First-principles data

Within DFT-PBEsol, Mn substituting for Si at the (114)[1-10] symmetric tilt grain boundary in C11b MoSi2 (one solute atom per 0.81 nm²) (remark: not checked against measurements; the fracture surfaces are metastable) is found to have a Rice-Wang ΔW_sep per solute, no solute migration to a better surface site after cleavage (< 0 embrittling) of 1.43 eV.
Co substituting for Al at the coincidence interface of Al-terminated θ-CuAl2(001) with Ti(0001) (one solute atom per 1.08 nm², matched at 3:15 surface cells, rotated by 15°, Ti strained by 0.1% and -3.6%) was studied in DFT-PBEsol (remark: the same calculation in r2SCAN missed its lab check; an idealized interface, with no sites tried inside the Ti; the partner has distorted; may depend strongly on the coverage; the interface was relaxed in a higher electronic state; the conductor would break within itself first; the fracture surfaces are metastable), where its effect of solute on work of separation, per solute atom, Rice-Wang (positive = cohesion-enhancing, negative = embrittling), Ti-side fracture surface carrying the solute equals 1.10 eV.
interfacial Sn in the Ir(111)/N-TiN(111) coincidence interface (N-terminated TiN) (interfacial solute density of one atom per 1.02 nm², 16:13 surface cells in coincidence at 13.9°, TiN side strained by 0.8% and 0.8%) was studied in DFT (r2SCAN) (remark: this method missed its lab check; an idealized interface, with no sites tried inside the TiN), where its Rice-Wang strengthening energy per solute atom (positive = strengthening, negative = embrittling), solute remaining on the TiN surface equals -0.69 eV and its W_sep(segregated) − W_sep(clean) per unit area, solute on the TiN fracture surface equals -0.11 J m⁻².
Within RPBE, Zr segregated to the coincidence interface between Ru(0001) and Ta-terminated TaN(0001) in the WC structure (interfacial solute density of one atom per 1.01 nm², 16:13 surface cells in coincidence at 13.9°, TaN side strained by 2.2% and 2.2%) (remark: the same calculation in r2SCAN missed its lab check; an idealized interface, with no sites tried inside the TaN; the conductor would break within itself first) is found to have a Rice-Wang strengthening energy per solute atom (positive = strengthening, negative = embrittling), solute remaining on the TaN surface of 0.41 eV.
phosphorus at the coincidence interface joining Ir(111) to a graphene bilayer (one solute atom in 0.83 nm², cells matched 13:16 at the surfaces, in-plane twist 13.9°, graphene strains -0.5% and -0.5%) was studied in rev-vdW-DF2 (remark: the same calculation in r2SCAN missed its lab check; an idealized interface, with no sites tried inside the graphene), where its Rice–Wang ΔW_sep per solute atom (solute on the graphene fracture surface, < 0 if embrittling) equals 4.53 eV.
Within DFT-PBEsol, P substituting for Ni at the coincidence interface of Pnma NiSi(010) with Ta-terminated WC-type TaN(0001) (one solute atom per 1.42 nm², matched at 5:19 surface cells, rotated by 7.4°, TaN strained by 3.5% and -3%) (remark: the same calculation in r2SCAN missed its lab check; an idealized interface, with no sites tried inside the TaN; the conductor would break within itself first) is found to have a Rice-Wang strengthening energy per solute atom (positive = strengthening, negative = embrittling), solute remaining on the TaN surface of -1.76 eV.
hcp Ru (21-31) twin boundary, S segregant (A = 0.93 nm² per solute) was studied in DFT-PBEsol (remark: only its sign in r2SCAN was checked against measurements), where its Rice-Wang ΔW_sep per solute, no solute migration to a better surface site after cleavage (< 0 embrittling) equals -2.27 eV.
Within DFT (r2SCAN), tungsten substituted for nickel at the (101) twin boundary in MnP-structured NiSi (A = 1.01 nm² per solute) (remark: not checked against measurements; the fracture surfaces are metastable) is found to have a Rice-Wang change in cleavage work per impurity atom (negative when embrittling), impurity at its minimum-energy site on either cleaved surface of -1.09 eV, a ΔW_sep (solute at its lowest-energy fracture-surface site) of -0.17 J m⁻² and a FS segregation energy of the solute from a substitutional site in bulk NiSi, minimum-energy site on either fracture surface (negative = bound) of -1.29 eV.
Si solute at the Σ9(221)[1-10] STGB in bcc W (A = 0.90 nm² per solute) was studied in DFT (r2SCAN) (remark: only its sign was checked against measurements), where its Rice-Wang ΔW_sep per solute, no solute migration to a better surface site after cleavage (< 0 embrittling) equals 0.39 eV and its work of separation with solute minus that without, per area (solute not moved to another surface site after cleavage) equals 0.07 J m⁻².
Ti occupying a Si site at the coincidence-site-lattice Σ5 (210)[001] symmetric tilt boundary in fluorite NiSi2 (A = 1.30 nm² per solute) was studied in RPBE (remark: not checked against measurements; the fracture surfaces are metastable; the cut leaves faces that lie above the crystal's plain ones), where its Rice-Wang change in cleavage work per impurity atom (negative when embrittling), impurity at its minimum-energy site on either cleaved surface equals 0.20 eV.
Within RPBE, O in an interstitial site at the Si-terminated 3C-SiC(111)/Si-terminated CoSi2(111) coincidence boundary (interfacial solute density of one atom per 1.10 nm², 9:13 surface cells in coincidence at 13.9°, SiC side strained by 1.5% and 1.5%) (remark: the same calculation in r2SCAN missed its lab check; an idealized interface, with no sites tried inside the SiC; includes a transfer of charge that parted faces wouldn't have) is found to have a Rice-Wang strengthening energy per solute atom (positive = strengthening, negative = embrittling), solute remaining on the SiC surface of -0.96 eV.
Within DFT-PBEsol, Pd on Cu sites at the (211) twin boundary in θ-CuAl2 (A = 0.74 nm² per solute) (remark: not checked against measurements) is found to have a Rice-Wang change in cleavage work per impurity atom (negative when embrittling), impurity at its minimum-energy site on either cleaved surface of -0.01 eV.
Within RPBE, aluminum substituted for titanium at the (101) twin boundary in C54-structured TiSi2 (1 solute atom per 0.80 nm², axes chosen with a < b < c) (remark: not checked against measurements) is found to have a Rice-Wang change in cleavage work per impurity atom (negative when embrittling), impurity at its minimum-energy site on either cleaved surface of -1.42 eV.
Be at the Σ3 (112)[1-10] symmetric tilt grain boundary in bcc Mo (one solute atom per 0.73 nm²) was studied in RPBE (remark: only its sign in r2SCAN was checked against measurements), where its Rice-Wang ΔW_sep per solute, no solute migration to a better surface site after cleavage (< 0 embrittling) equals -0.67 eV.
Within DFT-PBEsol, P on the W site at the coincidence interface between tetragonal WSi2(110) and Ta-terminated TaN(0001) in the WC structure (interfacial solute density of one atom per 0.71 nm², 4:9 surface cells in coincidence at 0.2°, TaN side strained by 3.1% and 2.3%) (remark: the same calculation in r2SCAN missed its lab check; an idealized interface, with no sites tried inside the TaN; the conductor would break within itself first) is found to have a Rice-Wang strengthening energy per solute atom (positive = strengthening, negative = embrittling), solute remaining on the WSi2 surface of -0.93 eV.
Within RPBE, tantalum at the Σ7 (111) twist boundary in face-centered cubic copper (A = 1.16 nm² per solute) (remark: only its sign in r2SCAN was checked against measurements) is found to have a Rice-Wang ΔW_sep per solute, no solute migration to a better surface site after cleavage (< 0 embrittling) of 0.78 eV.
interfacial Ta at coincident Cu(001)/TiN(001) (interfacial solute density of one atom per 0.83 nm², 13:9 surface cells in coincidence at 33.7°, TiN side strained by 1.5% and 1.5%) was studied in DFT (r2SCAN) (remark: this method missed its lab check; an idealized interface, with no sites tried inside the TiN), where its effect of solute on work of separation, per solute atom, Rice-Wang (positive = cohesion-enhancing, negative = embrittling), Cu-side fracture surface carrying the solute equals 1.79 eV and its segregation-induced change in ideal work of fracture per unit area, solute ending up on the Cu fracture surface equals 0.35 J m⁻².
Cr at the coincidence interface of Cu(111) with Ta-terminated WC-type TaN(0001) (one solute atom per 0.66 nm², matched at 4:3 surface cells, rotated by 30°, TaN strained by -0.6% and -0.6%) was studied in DFT-PBEsol (remark: the same calculation in r2SCAN missed its lab check; an idealized interface, with no sites tried inside the TaN; the conductor would break within itself first), where its Rice-Wang strengthening energy per solute atom (positive = strengthening, negative = embrittling), solute remaining on the TaN surface equals 0.42 eV.
Within DFT-PBEsol, B replacing Si at the NiSi2(111)/α-quartz SiO2(0001) coincidence interface (Si-terminated NiSi2, O-terminated SiO2) (interfacial solute density of one atom per 0.88 nm², 7:4 surface cells in coincidence at 19.1°, SiO2 side strained by 2.4% and 2.4%) (remark: the same calculation in r2SCAN missed its lab check; an idealized interface, with no sites tried inside the SiO2; the partner has distorted; the conductor would break within itself first; the bare oxygen-rich face may have a lower form) is found to have a Rice-Wang strengthening energy per solute atom (positive = strengthening, negative = embrittling), solute remaining on the NiSi2 surface of 0.25 eV.
Within DFT (r2SCAN), Ti at the coincidence interface of Ru(0001) with β-Si3N4(0001) (interfacial solute density of one atom per 1.58 nm², 25:3 surface cells in coincidence at 30°, Si3N4 side strained by 2.6% and 2.6%) (remark: this method missed its lab check; an idealized interface, with no sites tried inside the Si3N4; the fracture surfaces are metastable; includes a transfer of charge that parted faces wouldn't have) is found to have a Rice-Wang strengthening energy per solute atom (positive = strengthening, negative = embrittling), solute remaining on the Si3N4 surface of 0.96 eV and a W_sep(segregated) − W_sep(clean) per unit area, solute on the Si3N4 fracture surface of 0.10 J m⁻².
Within RPBE, Cr segregant at the N-terminated Ru(0001)/TiN(111) coincidence interface (interfacial solute density of one atom per 1.01 nm², 16:13 surface cells in coincidence at 13.9°, TiN side strained by 0.3% and 0.3%) (remark: the same calculation in r2SCAN missed its lab check; an idealized interface, with no sites tried inside the TiN) is found to have an effect of solute on work of separation, per solute atom, Rice-Wang (positive = cohesion-enhancing, negative = embrittling), Ru-side fracture surface carrying the solute of 0.41 eV.
Mo at the coincidence interface of Ir(111) with Si-terminated 3C-SiC(111) (one solute atom per 0.77 nm², matched at 4:3 surface cells, rotated by 30°, SiC strained by 1.9% and 1.9%) was studied in DFT-PBEsol (remark: the same calculation in r2SCAN missed its lab check; an idealized interface, with no sites tried inside the SiC; the conductor would break within itself first; includes a transfer of charge that parted faces wouldn't have), where its Rice-Wang strengthening energy per solute atom (positive = strengthening, negative = embrittling), solute remaining on the SiC surface equals 2.72 eV.
Within DFT (r2SCAN), C_Si at the coincidence interface of tetragonal MoSi2(110) with 3C-SiC(111) terminated by Si (interfacial solute density of one atom per 0.71 nm², 4:9 surface cells in coincidence at 0.1°, SiC side strained by -2% and -2.3%) (remark: this method missed its lab check; an idealized interface, with no sites tried inside the SiC; a lower, rearranged form isn't counted; includes a transfer of charge that parted faces wouldn't have) is found to have a Rice-Wang strengthening energy per solute atom (positive = strengthening, negative = embrittling), solute remaining on the SiC surface of -0.45 eV and a W_sep(segregated) − W_sep(clean) per unit area, solute on the SiC fracture surface of -0.10 J m⁻².
Co substituting for Al at the coincidence interface of Al-terminated θ-CuAl2(001) with two sheets of graphene (one solute atom per 1.08 nm², matched at 3:20 surface cells, rotated by 15°, graphene strained by 3.5% and -0.4%) was studied in RPBE+D4 (remark: the same calculation in r2SCAN missed its lab check; an idealized interface, with no sites tried inside the graphene; its dispersion energy is unsure; its electronic state is unsure), where its Rice-Wang strengthening energy per solute atom (positive = strengthening, negative = embrittling), solute remaining on the CuAl2 surface equals -0.12 eV.